First-principles data

DFT (r2SCAN) run on trigonal Sr2LaFeRu2O9 [P-3m1] finished: density = 6.512 g/cm³, mean distance to the nearest neighbour = 2.120 Å, lattice constant a = 5.568 Å, lattice constant c = 6.802 Å, mean distance from Fe to its 6 nearest neighbours = 1.979 Å, mean distance from Ru to its 6 nearest neighbours = 1.961 Å
DFT (PBEsol) run on trigonal Hf3ZrO2S2 [P3m1] finished: volume = 14.0 Å³ per atom
DFT (LDA) run on monoclinic Re2MoS4SeTe [Cm] (remark: doubtful: it includes the strain energy of another functional's geometry) finished: energy of mixing from Mo3S4SeTe and Re3S4SeTe in the Cm structure = -27.07 meV/atom
DFT (PBEsol) run on tetragonal Sc2TiMnAu8 [I4/mmm] finished: energy of formation = -0.56 eV per atom
PET-OMat-S (machine-learned potential) run on HgZn4SSe4 [R3m] finished: energy of formation = -0.60 eV per atom
DFT (LDA) run on CdI2-type zirconium(IV) telluride finished: volume = 28.2 Å³ per atom
DFT (r2SCAN) run on monoclinic CaMg3Se4 [Cm], uniaxial strain ε = -2.4% along [010] (remark: without LO-TO splitting) finished: top optical phonon = 308 cm⁻¹
DFT (PBEsol) run on monoclinic Cs2AgAuCd2Se4 [C2/m] finished: mean electron mass = 0.26 electron masses
PET-OMAD-S+D3(BJ) (machine-learned potential) run on Janus SnSSe [P3m1], uniaxial strain ε = +2% along [11-20] (remark: doubtful: it relaxed to a cell whose proportions differ from the given one's by over 8%) finished: volume = 22.3 Å³ per atom
DFT (PBEsol) run on orthorhombic SrIr2Ge2 [Fmmm] finished: density of states within about 0.4 eV of the Fermi level = 0.292 states/eV per atom
GFN1-xTB (tight binding) run on InGa3Al2P2As4 [P1] finished: transverse speed of sound in a polycrystal = 2.494 km/s, elastic Debye temperature = 292.0 K
DFT (r2SCAN) run on tetragonal Ti3Au [P4/mmm], ε_biax = +2% in the (001) plane finished: strain normal to the (001) plane = -3.479 %
PET-MAD-S 1.6 (machine-learned potential) run on hexagonal ScRh3B2 [P6/mmm] finished: shear modulus (Hill average) = 97.88 GPa, Young's modulus (Hill average) = 255.6 GPa, elastic constant C11 = 341.8 GPa, elastic constant C12 = 166.6 GPa, elastic constant C13 = 155.4 GPa, elastic constant C33 = 332.4 GPa
PET-OMat-S (machine-learned potential) run on cubic K2NaP [F-43m] finished: bulk modulus = 18 GPa
r2SCAN+rVV10 run on Ti3Fe [Immm] finished: volume = 14.7 Å³ per atom
GFN1-xTB (tight binding) run on tetragonal InGa2P3 [I-4m2], under an applied pressure of 4 GPa (remark: without LO-TO splitting) finished: top optical phonon = 376 cm⁻¹
hybrid DFT (HSE06) run on rhombohedral Ge7STe6 [R-3m] finished: calculated band gap = 0.43 eV
HSE06+D3 run on rhombohedral Na2HfI6 [R-3] finished: lowest optical phonon at the zone centre (negative if imaginary) = 24.12 cm⁻¹
DFT (LDA) run on orthorhombic Ge3Si [Pmma] finished: lowest optical phonon at the zone centre (negative if imaginary) = 73.36 cm⁻¹
M06 run on orthorhombic osmium diphosphide [Pnnm], constrained to the OsAs2 lattice finished: calculated band gap = 1.94 eV [measured: unstrained OsP2 (C18, Pnnm): band gap 1.2 eV]
GW (G0W0@HSE06) run on 1T-SnSe2 [P-3m1] finished: calculated band gap = 1.50 eV [measured: band gap 1.05 eV (approximate value)]
optB88-vdW run on hexagonal CaTiB4 [P6/mmm] finished: calculated band gap = 0.00 eV
r2SCAN+D3(BJ) run on trigonal HfPt2S2Se4 [P3m1] finished: lowest optical phonon at the zone centre (negative if imaginary) = 21.29 cm⁻¹
rVV10 run on AgBrCl [P21/m] finished: density of states within about 0.2 eV of the Fermi level = 0.703 states/eV per atom
hybrid DFT (HSE06) run on cubic beryllium peroxide [Pa-3] finished: calculated band gap = 6.55 eV
BEEF-vdW run on monoclinic Mo2TeSe3 [C2/m] (remark: doubtful) finished: mean electron mass = 0.72 electron masses
hybrid DFT (HSE06) run on tetragonal BaHgGa2Al [I-4m2] finished: calculated band gap = 0.00 eV
hybrid DFT (HSE06) run on monoclinic Ag2HgSiSe3Te [Cm] finished: calculated smallest direct gap = 0.879 eV
DFT (r2SCAN) run on cubic W2ZnO4 [Fd-3m], ε_biax = -2.25% in the (111) plane, all other strains zero finished: density of states within about 0.4 eV of the Fermi level = 0.355 states/eV per atom, mean in-plane stress, positive in tension = -12.47 GPa
rVV10 run on trigonal VSn2S5Se [P3m1] finished: lowest optical phonon at the zone centre (negative if imaginary) = -75.46 cm⁻¹
DFT (PBEsol) run on monoclinic LiHg2TlSeS3 [Cm] finished: longitudinal speed of sound in a polycrystal = 3.073 km/s, transverse speed of sound in a polycrystal = 1.461 km/s, elastic Debye temperature = 167.0 K
DFT (r2SCAN) run on Ca4Mg [I4/m] finished: volume = 38.7 Å³ per atom